HISS + one-dimensional multiphonon theory with HSE06 coupling run on 2H-MoS2 in P63/mmc, Re on Mo's site, net spin 0 μB at charge +1 and 1 μB at charge 0 (remark: the carrier changes its orbital on the way; other routes probably dominate; such values missed their lab check badly, and real capture can be far faster) finished: direct multiphonon capture cross-section at 300 K (hole capture at charge 0) = 1.4e-20 cm²
HISS + one-dimensional multiphonon theory with HSE06 coupling run on ZnGaInO4 in P2/m, nearest-neighbor Li_Zn–F_i pair, ordered cation arrangement, net magnetization 4 μB (q = +2), 3 μB (q = +1) (remark: the same atoms are lower as another defect; from an extrapolated curve; other routes probably dominate; such values missed their lab check badly, and real capture can be far faster) finished: direct multiphonon capture cross-section at 300 K (electron capture at charge +2) = 2.4e-23 cm²
HSE06 + one-dimensional multiphonon theory run on β-Ga2O3 in C2/m, Sr on Ga's site, on the Ga site with 6 O neighbours at a mean 2.00 Å, net spin 1 μB at charge 0 and 0 μB at charge -1 (remark: the same atoms are lower as another defect; the carrier changes its orbital on the way; the host also self-traps holes; from an extrapolated curve; near or past the s-wave limit, so it only shows fast capture; such values missed their lab check badly, and real capture can be far faster) finished: direct multiphonon capture cross-section at 300 K (hole capture at charge -1) = 1.2e-13 cm², direct multiphonon capture cross-section at 150 K (hole capture at charge -1) = 2.7e-13 cm², direct multiphonon capture cross-section at 450 K (hole capture at charge -1) = 7.1e-14 cm², direct multiphonon capture coefficient at 300 K (hole capture at charge -1) = 7.3e-07 cm³/s, activation energy of the capture cross-section near 300 K (hole capture at charge -1) = -0.03 eV
DD-r2SCAN + one-dimensional multiphonon theory with HSE06 coupling run on m-HfO2, nearest-neighbor Mg_Hf–Vac_O pair, at the O site with 4 Hf neighbors (average distance 2.20 Å), spin moment 1 μB in the -1 charge state and 0 μB in the -2 charge state, with the -1 charge state in a metastable structure (remark: depends on where the coupling is taken; such values missed their lab check badly, and real capture can be far faster) finished: direct multiphonon capture cross-section at 300 K (electron capture at charge -1) = 3.6e-19 cm²
r2SCAN + one-dimensional multiphonon theory with HSE06 coupling run on CdTe, Pb_Cd, μ_tot(q = +1) = 1 μB, μ_tot(q = 0) = 0 μB (remark: from an extrapolated curve; other routes probably dominate; depends on where the coupling is taken; such values missed their lab check badly, and real capture can be far faster) finished: direct multiphonon capture cross-section at 300 K (hole capture at charge 0) = 6.4e-18 cm²
HSE06 + one-dimensional multiphonon theory run on HfSiO4 in I4_1/amd, Sn_Hf, μ_tot(q = 0) = 0 μB, μ_tot(q = -1) = 1 μB (remark: one charge is never the lowest (negative U); such values missed their lab check badly, and real capture can be far faster) finished: direct multiphonon capture cross-section at 300 K (electron capture at charge 0) = 4.1e-16 cm², direct multiphonon capture cross-section at 150 K (electron capture at charge 0) = 4.5e-16 cm², direct multiphonon capture cross-section at 450 K (electron capture at charge 0) = 4.4e-16 cm², direct multiphonon capture coefficient at 300 K (electron capture at charge 0) = 1.9e-09 cm³/s, activation energy of the capture cross-section near 300 K (electron capture at charge 0) = 0.00 eV
r2SCAN + one-dimensional multiphonon theory with HSE06 coupling run on monoclinic ZrO2 in P21/c, Pd on Zr's site, net spin 1 μB at charge -1 and 0 μB at charge -2, in a metastable form at charge -1 (remark: the carrier changes its orbital on the way; the host also self-traps holes; from an extrapolated curve; other routes probably dominate; such values missed their lab check badly, and real capture can be far faster) finished: direct multiphonon capture cross-section at 300 K (hole capture at charge -2) = 4.2e-15 cm²
HSE06 + one-dimensional multiphonon theory run on 3C-SiC, vanadium atom occupying a Si lattice site, μ_tot(q = 0) = 1 μB, μ_tot(q = -1) = 2 μB (remark: other routes probably dominate; depends on where the coupling is taken; such values missed their lab check badly, and real capture can be far faster) finished: direct multiphonon capture cross-section at 300 K (electron capture at charge 0) = 3.6e-21 cm², direct multiphonon capture cross-section at 150 K (electron capture at charge 0) = 5.3e-21 cm², direct multiphonon capture cross-section at 450 K (electron capture at charge 0) = 2.9e-21 cm², direct multiphonon capture coefficient at 300 K (electron capture at charge 0) = 7.6e-14 cm³/s, activation energy of the capture cross-section near 300 K (electron capture at charge 0) = -0.01 eV
HISS + one-dimensional multiphonon theory with HSE06 coupling run on GaN, nearest-neighbor O_N–H_i pair, M_tot = 1 μ_B at q = +1, M_tot = 0 μ_B at q = 0, metastable state at q = 0 (remark: one charge is never the lowest (negative U); the pair isn't bound at some charges; near or past the s-wave limit, so it only shows fast capture; such values missed their lab check badly, and real capture can be far faster) finished: direct multiphonon capture cross-section at 300 K (electron capture at charge +1) = 1.3e-12 cm²
DD-r2SCAN + one-dimensional multiphonon theory with HSE06 coupling run on diamond cubic Si in Fd-3m, Ga on Si's site next to Ga on Si's site, net spin 0 μB at charge 0 and 1 μB at charge -1 (remark: from an extrapolated curve; such values missed their lab check badly, and real capture can be far faster) finished: direct multiphonon capture cross-section at 300 K (electron capture at charge 0) = 6.6e-17 cm²
DD-r2SCAN + one-dimensional multiphonon theory with HSE06 coupling run on cubic diamond (C), Sc_C, μ_tot(q = +1) = 0 μB, μ_tot(q = 0) = 1 μB (remark: the spin is unsure; may be a broken-symmetry spin state; from an extrapolated curve; such values missed their lab check badly, and real capture can be far faster) finished: direct multiphonon capture cross-section at 300 K (hole capture at charge 0) = 1e-21 cm²
HSE06 + one-dimensional multiphonon theory run on c-In2O3, nearest-neighbor Ti_In–Vac_In pair, first In site 6-coordinate by O, mean 2.18 Å, second In site 6-coordinate by O, mean 2.19 Å, spin-only moments 1 μB (charge +1) and 0 μB (charge 0) (remark: one charge is never the lowest (negative U); the host also self-traps holes; from an extrapolated curve; such values missed their lab check badly, and real capture can be far faster) finished: direct multiphonon capture cross-section at 300 K (hole capture at charge 0) = 1.1e-15 cm², direct multiphonon capture cross-section at 150 K (hole capture at charge 0) = 1.1e-15 cm², direct multiphonon capture cross-section at 450 K (hole capture at charge 0) = 1.1e-15 cm², direct multiphonon capture coefficient at 300 K (hole capture at charge 0) = 5.8e-09 cm³/s, activation energy of the capture cross-section near 300 K (hole capture at charge 0) = 0.00 eV